Calculated properties

With MS1, we obtain for ordered LaP₀.₈Sb₀.₂ [C2/m, No. 12] (remark: doubtful: it includes the strain energy of another functional's geometry) an enthalpy of formation of -1.58 eV/atom.
With r2SCAN+D3(BJ), we obtain for C3H9ClSi [P21/m] (+3.6% shear strain between [001] and [010]) an electron effective mass of 0.54 m_0.
With r2SCAN, we obtain for Na₂AuAsS₄ [Pmn2₁, No. 31] (on the lattice of AgNa2AsS4) an electron effective mass of 0.62 m_0.
Calculations on Sn₂PbSrO₆ [P4₂/mcm, No. 132] with r2SCAN yield an enthalpy of formation of -2.06 eV/atom.
With r2SCAN, we obtain for ZnSiSe [P3m1] (at 1 GPa) a computed VBM–CBM gap of 0.00 eV.
Calculations on Ge5Se2I6 [C2/m] with HSE06 yield a computed Eg (direct) of 1.932 eV.
With HSE06, we obtain for Cr₇V [P4/mmm, No. 123] (remark: doubtful: a missing or small moment may come from starting with too little spin, or none) an enthalpy of formation of 0.86 eV/atom.
Calculations on Al₄NiY₂Si₂ [I4/mmm, No. 139] with rMS-RPBEl yield a density of electronic states g(E) within roughly 0.2 eV on either side of the Fermi level of 0.365 states/eV per atom.